With DFT (LDA), we obtain for As6Mg4SbV (Cm, No. 8) (fixed Mg4VPAs6 cell) a computed band gap of 0.00 eV.

With DFT (LDA), we obtain for Al5Co2Cu (Pm, No. 6) a computed band gap of 0.00 eV.

With TPSSh, we obtain for scheelite-type BaMoO4 (I41/a) (+1.5% biaxial strain in the (001) plane) a computed band gap of 5.07 eV. As measured, unstrained BaMoO4 (scheelite, I41/a) has an optical gap of 4.47 eV (powder, ball-milled 30 min at 850 rpm, crystallite size 27 nm, UV-Vis absorption).

With DFT-HSE06, we obtain for GaNbO4 (C2/m) (-1.5% biaxial strain in the (001) plane) a computed band gap of 5.16 eV.

With DFT-r2SCAN, we obtain for RbSe6Si2Tl3 (P1, No. 1) a computed band gap of 2.13 eV.

Calculations on BePSb3Si2Zn (P1, No. 1) with evGW0@r²SCAN yield a computed band gap of 1.29 eV.

With DFT-HSE06, we obtain for O7Si2SrTi (Cmcm, No. 63) (-0.75% [001] uniaxial strain) a computed band gap of 5.82 eV.

Calculations on C2In2TiV3 (P3m1, No. 156) with DFT-HSE06 yield a computed band gap of 0.00 eV.